scheelite-type TlTcO4; HSE06; calculated least direct gap: 2.92 eV; calculated band gap with spin-orbit coupling: 2.79 eV